We ran GW (G0W0@HSE06) on NaLiWO4 in I-4 and found that its theoretical E_g is 7.86 eV. When PbGe3C in Imm2 is calculated with BEEF-vdW, the theoretical E_g is 0.00 eV.